## LuPdGa2 intermetallic (Cmcm)
r2SCAN results
field gradient Vzz (Lu): -8.03 ×10²¹ V/m²
field gradient's asymmetry (Lu): 0.98
quadrupole coupling size (Lu): 678 MHz
highest NQR line (Lu): 130 MHz
field gradient Vzz (Pd): 3.87 ×10²¹ V/m²
field gradient's asymmetry (Pd): 0.78